Calculations on the silicon recoil atom in Si in Fd-3m (144-atom simulation box at 0 K, one trajectory at recoil energy 13.1 eV, 4 bonded Si neighbours, knock-on along [-0.46 -1 -0.53] at 60° to the direction towards one of them, Si atom 4.4 Å forward along the recoil axis and 0.8 Å off it) with r2SCAN molecular dynamics yield a time of maximum E_pot of 80.9 fs, a recoil atom displacement at peak potential energy of 3.83 Å and a minimum Si–Si distance reached in the cell of 2.07 Å. With r2SCAN molecular dynamics, we obtain for a recoiling Si atom in SiGe in F-43m (bonded to 4 Ge, 144-atom cell at 0 K, kicked along [0.27 -0.77 1], 48° from pointing at a bonded neighbour, on a line that passes 1.0 Å from the Si atom 3.8 Å ahead, one trajectory after a recoil of 11.9 eV) a time of maximum E_pot of 158.5 fs, a recoil atom displacement at peak potential energy of 4.97 Å, a minimum Ge–Ge distance reached in the cell of 2.63 Å, a shortest Ge-Si interatomic distance in the supercell during the trajectory of 1.96 Å and a minimum Si–Si distance reached in the cell of 2.24 Å. Calculations on the oxygen recoil atom in MgO in Fm-3m (one 24.8 eV recoil event along [-0.24 -0.73 1] in a 184-atom cell at 0 K, 6-fold coordinated by Mg, launched 37° from the vector to a bonded neighbour, initial line of flight passing 0.7 Å from the O atom 2.9 Å ahead) with r2SCAN molecular dynamics yield a time of maximum E_pot of 52.7 fs, a recoil atom displacement at peak potential energy of 3.28 Å, a minimum Mg–Mg distance reached in the cell of 2.35 Å, a shortest Mg-O interatomic distance in the supercell during the trajectory of 1.44 Å and a minimum O–O distance reached in the cell of 1.35 Å. Calculations on the oxygen recoil atom in SiO2 (α-quartz type, 2-fold Si coordination, 180 atoms per supercell, 0 K, a single 14.3 eV knock-on event about 3° off [0001], at 68° to the vector to a bonded atom, aimed 1.2 Å wide of the O atom 3.0 Å downrange) with r2SCAN molecular dynamics yield a time of maximum E_pot of 41.5 fs, a recoil atom displacement at peak potential energy of 2.56 Å, a minimum O–O distance reached in the cell of 1.33 Å, a shortest O-Si interatomic distance in the supercell during the trajectory of 1.50 Å and a minimum Si–Si distance reached in the cell of 2.28 Å. Calculations on the arsenic recoil atom in GaAs in F-43m (individual trajectory, 144-atom cell, T = 0 K, struck atom bound to 4 Ga atoms and given 10.9 eV of kinetic energy, directed about 3° from [-1-1-1] and 3° from the direction of a bonding partner, Ga atom 2.5 Å forward along the recoil axis at a lateral offset of 0.1 Å) with r2SCAN molecular dynamics yield a time of maximum E_pot of 218.8 fs, a recoil atom displacement at peak potential energy of 0.08 Å, a minimum As–As distance reached in the cell of 3.12 Å, a shortest As-Ga interatomic distance in the supercell during the trajectory of 1.76 Å and a minimum Ga–Ga distance reached in the cell of 2.53 Å.